Simulation summary

Within HSE06, a substitutional aluminum impurity next to a substitutional aluminum impurity in diamond cubic silicon (charge -1, spin 1/2, about D3d symmetry, nucleus: Si with 3 Si at 2.34 to 2.35 Å and 1 Al at 2.40 Å, 2.4 Å from the atom with the most spin, mean of 6 alike) (remark: the isotropic part lacks core polarization) is found to have a ²⁹Si A-tensor principal component of least magnitude of -6.13 MHz, a middle principal silicon-29 HFC value by magnitude of -6.83 MHz and a ²⁹Si principal hyperfine coupling constant of largest magnitude of -14.8 MHz.